Calculated properties

La3IrO7 (space group Cmcm); LDA (remark: doubtful: it includes the strain energy of another functional's geometry); formation energy: -3.00 eV atom⁻¹